Calculated properties

YSc2N3 [P-3m1], -1.6% uniaxial strain along [1-100] | PBEsol | total energy per atom referenced to zero strain 3.442 meV atom⁻¹ | tension-positive uniaxial stress -5.692 GPa
HfNbO4 [R-3m] | r2SCAN | density of electronic states g(E) within roughly 0.2 eV on either side of the Fermi level 0.991 states/eV per atom
CsRbCl2 [P-3m1], +1% biaxial strain in the (0001) plane | MACE-MPA-0 (machine-learned potential) | total energy per atom referenced to zero strain 0.481 meV atom⁻¹ | ⟨σ∥⟩ (tension positive) 0.181 GPa
Co6ZrSiGe5 [P6mm] | r2SCAN | density of electronic states g(E) within roughly 0.4 eV on either side of the Fermi level 0.563 states/eV per atom
Ti2Si3C3Sn2 [R3m] | rev-vdW-DF2 | volume per atom 15.7 Å³ per atom
GeSiO4 [Cmmm], +3% uniaxial strain along [010], other dimensions held | LDA | total energy per atom referenced to zero strain 11.69 meV atom⁻¹ | tension-positive uniaxial stress 14.90 GPa
MgCdZn2O4 [Amm2] | PBE+D4 | harmonic average of the effective mass of holes over crystal directions 0.514 mₑ
Bi2RuFeO6 [R3] | r2SCAN | formation energy -1.28 eV per atom
Mn2GaAlGe2 [P4mm], -2.4% biaxial strain in the (110) plane | PBEsol (remark: doubtful) | total energy per atom referenced to zero strain 15.85 meV atom⁻¹
K2ClBr [C2/m] | WC | conduction-band effective mass 0.40 mₑ
MoNi2Sn [Fm-3m], +1% biaxial strain in the (001) plane | PBE | density of electronic states g(E) within roughly 0.2 eV on either side of the Fermi level 0.999 states/eV per atom | mean Fermi velocity ⟨vF⟩ 2.331 10⁵ m/s | spin polarisation near the Fermi level 36.26 % | largest on-site spin moment 0.838 μB
Ta3Nb5 [Pmmm] | r2SCAN | calculated electronic band gap 0.00 eV
ZrSnSe3Te, ultrathin sheet, +1.5% biaxial strain in its plane | PBE+SOC (remark: doubtful) | workfunction 5.44 eV
NbW [Pm-3m] | WC | volume per atom 16.6 Å³ per atom
HgGa5 [P-6m2] | r2SCAN | density of electronic states g(E) within roughly 0.2 eV on either side of the Fermi level 0.366 states/eV per atom
In2NAs [P-4m2], on the lattice of In2NP | PET-OMAD-S (machine-learned potential) | incompressibility 107 GPa
HgCdSeTe [Amm2] | PET-OMat-S (machine-learned potential) | volume per atom 28.9 Å³ per atom
La2ScTaO7 [Cmmm], on the lattice of La2LuTaO7 | PBE (remark: doubtful) | harmonic average of the effective mass of holes over crystal directions 1.322 mₑ
Ag2NiSn [Pm], +3.6% biaxial strain in the (001) plane | SevenNet-0 (machine-learned potential) | total energy per atom referenced to zero strain 8.462 meV atom⁻¹ | ⟨σ∥⟩ (tension positive) 2.032 GPa
LaCu2Ge2 [I4/mmm] | LDA | formation energy -0.60 eV per atom
TaS2, ultrathin sheet, +4% biaxial strain in its plane | PBE (remark: without LO-TO splitting) | highest phonon wavenumber at q = 0 (without LO–TO splitting) 375 cm⁻¹
Mn2AlC2 [Cmmm] | MACE-MPA-0 (machine-learned potential) (remark: doubtful: it relaxed to a cell whose proportions differ from the given one's by over 8%) | formation energy 0.24 eV per atom
Pb2Si3Ge5 [I-4m2] | PBE (remark: doubtful: it includes the strain energy of another functional's geometry) | formation energy 0.20 eV per atom
C15 ScAl2 [Fd-3m] | PET-OMAD-S (machine-learned potential) | incompressibility 80 GPa